Computed values

compound	symmetry	functional	average volume per atom [Å³ per atom]
SrTlO3	Pm-3m	optB88-vdW	16.0